Formula	System	Functional	Remark	Result
substitutional W on the Si sublattice at the Σ9 (221)[1-10] symmetric tilt boundary of CaF2-type CoSi2	A = 1.27 nm² per solute	GGA-PBEsol	not checked against measurements; the solute relaxes over 1 Å off that site	ΔE_seg for the lowest-energy segregation site, bulk CoSi2 substitutional reference (negative = attractive) -1.06 eV
Mg substituting for Si at the coincidence interface of Si-terminated CoSi2(111) with two sheets of graphene	substituting for Si 0.8 Å from the interface plane, one solute atom per 1.10 nm², matched at 3:7 surface cells, rotated by 10.9°, graphene strained by 0.1% and 0.1%	r²SCAN+rVV10	not checked against measurements; an idealized interface, with no sites tried inside the graphene	segregation energy relative to a substitutional site in bulk CoSi2 (negative = favorable segregation) -1.32 eV
Cl substituting for Si at the coincidence interface of Si-terminated CoSi2(111) with bcc Ta(110)	solute coverage 1 atom per 1.22 nm², 5:8 coincidence cell, 24.7° rotation, Ta strained 0.5% and -1.5%	r²SCAN	not checked against measurements; an idealized interface, with no sites tried inside the Ta	ΔE_seg for the lowest-energy segregation site, bulk CoSi2 substitutional reference (negative = attractive) -0.89 eV
Ta substituting for Si at the coincidence interface of Si-terminated CoSi2(111) with Ta-terminated WC-type TaN(0001)	substitutional at the most loosely packed Si site, 0.86 nm² per solute, 7:12 supercell matching, rotation 10.9°, in-plane strain in TaN of -2.2% and -2.2%	r²SCAN	not checked against measurements; an idealized interface, with no sites tried inside the TaN	segregation energy relative to a substitutional site in bulk CoSi2 (negative = favorable segregation) 1.42 eV